Computed values

* rutile germanium(IV) oxide, +2% uniaxial strain along [100]: GW (G0W0 from LDA) calculated electronic band gap 3.64 eV [experiment: unstrained GeO2 (rutile, P42/mnm): band gap 4.68 eV]
* Hf3TiN4 (space group Cmmm): r²SCAN+D3(BJ)-ATM DOS near E_F (about ±0.2 eV) 0.372 states/eV per atom, VRH shear modulus G 174.2 GPa, isotropic Young's modulus in the Voigt–Reuss–Hill (VRH) scheme 432.8 GPa, Poisson's ratio (Hill) 0.243, longitudinal wave speed c_L in a polycrystal 6.539 km/s, speed of sound (shear waves, polycrystal) 3.812 km/s
* Li2AgBi (space group Fm-3m): DFT-LDA DOS near E_F (about ±0.4 eV) 0.235 states/eV per atom
* Sr₃CaFe₄O₈ (space group No. 47): PBE+U net magnetization 0.00 μB/atom
* MnCoTe2 (space group P-3m1): DFT (PBE) (remark: doubtful) density 7.622 g cm⁻³, cell parameter a 4.156 Å
* TiNbO₄ (space group No. 65), -3% biaxial strain in the (100) plane: optB88-vdW+U DOS near E_F (about ±0.2 eV) 0.497 states/eV per atom, strain-induced change in total energy 40.17 meV/atom, average in-plane stress (σ_xx + σ_yy)/2 (tensile > 0) -19.82 GPa
* Nb₄WSi (space group No. 124), on the lattice of Nb4FeSi: DFT (PBE) nearest-neighbor distance averaged over all atoms 2.567 Å, W-site bond length averaged over the 10 nearest neighbours 2.695 Å
* ordered AlP₀.₂₅As₀.₇₅ (space group No. 38), on the lattice of Ga4PAs3: MS2 hole conductivity effective mass (directional harmonic mean) 0.296 m0
* Hg3Zn5S8 (space group P3m1): GLLB-SC m_e* 0.14 m0
* GeS (germanium(II) sulfide), 2D form, +2.4% biaxial strain in its plane: HSE06@PBE calculated electronic band gap 2.15 eV
* Bi₄AsO₄Br (space group No. 12), -3% uniaxial strain along [100]: SevenNet-0 (machine-learned potential) strain-induced change in total energy 3.512 meV/atom, stress along the uniaxial loading direction (positive for tension) -1.844 GPa
* BaAl₄ (space group No. 139), at 4 GPa: PBE+D3(BJ) calculated electronic band gap 0.00 eV
* MnCo₇ (space group No. 123), -1.2% biaxial strain in the (001) plane: DFT (PBE) net magnetization 1.37 μB/atom
* ZnGeO₂ (space group No. 36): DFT-LDA calculated lowest direct bandgap 1.961 eV
* B2 rubidium chloride, +2.4% uniaxial strain along [110]: r2SCAN meta-GGA calculated electronic band gap 5.72 eV [experiment: unstrained RbCl (Fm-3m): band gap 8.3 eV]
* ZrTiPd₂Sn₂ (space group No. 115): r2SCAN meta-GGA calculated electronic band gap 0.56 eV
* RhNi₂Al₃ (space group No. 164): RPBE formation energy from the elements -0.74 eV/atom
* InI₃ (indium triiodide), 2D form: HSE06@PBE calculated lowest direct bandgap 2.842 eV
* Ti2NbVS8 (space group Pmmm), +4.5% shear strain between [010] and [100]: SCAN DOS near E_F (about ±0.4 eV) 0.367 states/eV per atom, spin polarization around the Fermi energy 49.75 %, largest atomic spin magnetic moment 1.421 Bohr magnetons
* Bi2RuFeO6 (space group R3), -3% biaxial strain in the (11-20) plane, other dimensions held: DFT (PBE) DOS near E_F (about ±0.2 eV) 0.567 states/eV per atom, spin polarization around the Fermi energy 21.82 %, largest atomic spin magnetic moment 3.418 Bohr magnetons
* face-centered cubic cobalt metal: WC net magnetization 1.66 μB/atom [experiment: saturation moment per atom 1.7 μB (fcc, bulk phase value)]
* CuPt-ordered In₀.₅Ga₀.₅As, +3.6% biaxial strain in the (0001) plane: r2SCAN meta-GGA calculated electronic band gap 0.23 eV [experiment: In0.5Ga0.5As (alloy, F-43m): band gap 0.72 eV (polycrystal, 300 K, direct, n = 5e16 to 2.5e18 cm-3, photoconductivity)]
* Ga2AlInSb4 (space group Pmm2), +1.5% uniaxial strain along [010]: PBEsol+D3 calculated electronic band gap 0.00 eV
* BAlN₂ (space group No. 156): B3LYP calculated lowest direct bandgap 6.791 eV
* Ga₃AlN₂As₂ (space group No. 35), -1% biaxial strain in the (001) plane: DFT (PBEsol) maximum distance from Ga to its first-shell neighbors 2.059 Å, strain along the (001) plane normal 1.197 %
* NbFe (space group Cmmm): DFT (PBEsol) (remark: not the ground state) density 8.786 g cm⁻³, nearest-neighbor distance averaged over all atoms 2.589 Å, cell parameter a 3.215 Å, b lattice parameter 4.308 Å, unit-cell edge length c 4.060 Å, Fe-site bond length averaged over the 14 nearest neighbours 2.813 Å
* Nb4AlTe8 (space group F-43m): r2SCAN meta-GGA (remark: doubtful: it includes the strain energy of another functional's geometry) formation energy from the elements -0.55 eV/atom
* PbMgS₂ (space group No. 156): DFT-LDA min. optical phonon freq. at Γ (imag. as negative) 16.73 cm^-1
* tetragonal plumbous oxide, -1.5% biaxial strain in the (001) plane: rev-vdW-DF2 min. optical phonon freq. at Γ (imag. as negative) 82.50 cm^-1
* rock-salt ZrN (space group Fm-3m): PBE+D2 (remark: without LO-TO splitting) maximum zone-center phonon frequency (no LO-TO splitting) 475 cm^-1
* PbZnO₂ (space group No. 129), +3% biaxial strain in the (001) plane: DFT-LDA (remark: doubtful) hole conductivity effective mass (directional harmonic mean) 0.772 m0
* perovskite-type ErRh₃C: SevenNet-l3i5 (machine-learned potential) (remark: without LO-TO splitting) maximum zone-center phonon frequency (no LO-TO splitting) 317 cm^-1